Within PET-MAD-S 1.6 (machine-learned potential), xenotime YPO4 (I4_1/amd) (+4.5% shear strain between [100] and [001]) is found to have a strain-induced change in total energy of 5.789 meV per atom and a shear stress component of 3.422 GPa.